- TaMnPd6 (P4/mmm, #123), at 5 GPa: r²SCAN net magnetic moment μ 0.58 μ_B/atom